* Hf$_2$GeS$_4$Se$_2$ (Cm, #8), -1.5% strain applied along the [010] axis: SevenNet-0+D3(BJ) (machine-learned potential) total energy per atom referenced to zero strain 1.468 meV/atom, axial stress under uniaxial loading (tensile positive) -1.447 GPa
* zinc-blende ZnS, (110)-plane biaxial strain: -0.8%: PBEsol total energy per atom referenced to zero strain 1.127 meV/atom, mean in-plane stress σ$_∥$ (positive = tensile) -1.181 GPa
* SiTe2 (Ibam), -0.75% biaxial strain in the (001) plane: vdW-DF-cx total energy per atom referenced to zero strain 0.522 meV/atom, mean in-plane stress σ$_∥$ (positive = tensile) -0.282 GPa
* HfZr$_2$S$_2$Se$_4$ (P3m1, #156), (0001)-plane biaxial strain: -1.5%: rev-vdW-DF2 total energy per atom referenced to zero strain 5.096 meV/atom, mean in-plane stress σ$_∥$ (positive = tensile) -2.192 GPa